Task: estimate the r2SCAN+rVV10 result for the K3BAs2 (110) surface (C2/c) (KAs-terminated, with K beneath).
Answer: surface energy 0.33 J m-2

Q: What does r2SCAN meta-GGA give for the Na2CrO4·4H2O (001) surface (P2_1/c) (terminated by half a plane of Na, with H, O, O, H, NaOH, O2H2, OH, H, H, 2 O, Cr, Cr, 2 O, H, H, OH, O2H2, NaOH, H, O, O, H, 2 Na and H beneath)?
A: The surface energy is 0.29 J m-2.

Task: estimate the r2SCAN meta-GGA result for the Cu2C3S3 (100) surface (P-1) (terminated by half a plane of Cu, with S beneath).
Answer: surface energy 0.29 J m-2

Task: estimate the r2SCAN meta-GGA result for the (100) surface of SrCuO2(O2) (P-1) (ending in O over O, O and Sr).
Answer: surface energy 0.47 J m-2